HSE06 hybrid DFT gives SrAg₂SiTe₄ in I222 a theoretical E_gap of 0.33 eV.
PET-OMat-S (machine-learned potential) predicts that RhIn₃ in P4₂/mnm has an atomic volume of 23.0 Å³/atom.
HSE06 hybrid DFT predicts that Ru₂Rh₄Ni₅ in P1̄ has a theoretical E_gap of 0.00 eV.
DFT (PBEsol) gives SrOsFeO₆ in P3̄1m (remark: not the ground state; doubtful) a N(E) within ~0.4 eV of E_F of 0.452 states/eV per atom.